Co1 Fe1 Sn4 in No. 97; GGA-PBEsol; magnetic moment per atom: 0.15 μB per atom
FeAlF5 in Immm; HSE; magnetic moment per atom: 0.57 μB per atom